DFT results

Crystal, Symmetry, System, Theory, Remark, ¹¹B isotropic HFCC [MHz], b(¹¹B) (A∥ = a + 2b) [MHz]
boron nitride, F-43m, "(Be_B–C_N) defect complex, charge -1, spin 1/2, about C3v symmetry, nucleus: B with 4 N at 1.56 to 1.57 Å, 2.85 Å from the atom with the most spin, mean of 3 alike", HSE06, in a test radical the isotropic part was over 25% off the all-electron value, -1.65, 0.83